Simulation summary

Compound; Symmetry; System; Method; Remark; Result
amorphous Al0.5Y0.5O1.29N0.14 on GaN; -; -; r2SCAN meta-GGA; a learned potential made the glass; "density of the dielectric 4.05 g/cm^3; optical permittivity of the dielectric 3.42"
FeMnB2; I41md, no. 109; -; r2SCAN meta-GGA; -; "ρ_calc 6.68 g/cm^3; formation energy with respect to competing phases 6 meV per atom; cohesive energy E_c 5.45 eV per atom; DOS(E_F) 0.36 per eV per atom"
rosiaite-type PbSb2O6; -; partner: Ag(001); r2SCAN+rVV10; -; "W_ad on Ag(001) (r²SCAN+rVV10) 0.40 J m⁻²; W_ad/W_coh with Ag(001) (r²SCAN+rVV10) 0.16; interface energy with Ag(001) (r2SCAN+rVV10) 1.44 J m⁻²"
β-Al0.75In0.25GaO3/β-Al1.5In0.5O3, (010) orientation, at the in-plane lattice constant of β-Al0.75In0.25GaO3; -; -; a dielectric-dependent hybrid + spin-orbit coupling; -; "conduction-band edge of the second layer above that of the first layer 0.272 eV; theoretical bandgap of the first layer 5.55 eV; theoretical bandgap of the second layer 6.10 eV"